{"compound": "Ti3AuZn2", "space_group": "P4mm", "method": "r²SCAN", "mean atomic volume [Å3/atom]": 15.9}
{"compound": "ordered Hf0.5Ti0.5GeC2", "space_group": "P3m1", "method": "r2SCAN+D3(BJ)", "static k value": 16.7}
{"compound": "cubic spinel Zn2GeO4", "method": "HSE06+BSE", "n at 589 nm including e–h interaction": 2.013, "experimental value": "Zn2GeO4 (hexagonal, R-3): refractive index = 1.802 (at 589 nm, along c)"}
{"compound": "Ag3Cu2", "space_group": "C2/m", "method": "PET-OMAD-S (machine-learned potential)", "shear modulus (VRH average) [GPa]": 29.88, "Hill Young's modulus E_H [GPa]": 83.20, "largest normal-mode wavenumber at the simulation cell's Brillouin-zone center [cm⁻¹]": 192.8, "VRH Poisson's ratio": 0.393, "v_L (polycrystal) [km s⁻¹]": 4.056, "isotropic aggregate V_S [km s⁻¹]": 1.706}